First-principles data

HeZnTe [F-43m] by HSE06 with spin-orbit coupling → overall single-axis fraction of the CBM spin texture (HSE06) 33 %, valley splitting energy at the top of the valence band with the HSE06 hybrid functional 0.000 meV, HSE06+SOC band gap indirectness (E_dir − E_g) 0.36 eV